Computed values

compound & symmetry & functional & remark & Mo3B4–Mo3Ga4 mixing energy (Immm endmembers as reference) [meV/atom] \\
\hline
Mo3Ga2B2 & Immm, #71 & r2SCAN meta-GGA & doubtful: the cell and its end members may not have kept one structure & 288.9 \\